Simulation summary

- ordered RuSe0.5S1.5 (space group No. 4): r²SCAN (remark: signs depend on the cell's orientation) piezoelectric stress coefficient (e14) 0.01 C/m², piezoelectric stress coefficient (e16) 0.05 C/m², piezoelectric stress coefficient (e21) -0.02 C/m², piezoelectric stress coefficient (e22) -0.10 C/m², piezoelectric stress coefficient (e23) 0.01 C/m², piezoelectric stress coefficient (e25) 0.02 C/m²
- Cu6ZnO8 (space group Fm-3m): r²SCAN nearest neighbours (Cu–O) 1.88 Å, nearest neighbours (Zn–O) 2.21 Å
- CaMgGe (space group No. 62), p-type conduction: HSE06 with spin–orbit coupling Seebeck coefficient at 300 K (doping 1e+18 per cm³) 336 μV/K, Seebeck coefficient at 300 K (doping 1e+19 per cm³) 162 μV/K, Seebeck coefficient at 300 K (doping 1e+20 per cm³) 72 μV/K, Seebeck coefficient at 300 K (doping 1e+21 per cm³) 37 μV/K
- NaSrAs (space group P-62m): HSE06 with spin–orbit coupling undoped Seebeck coefficient (900 K) -673 μV/K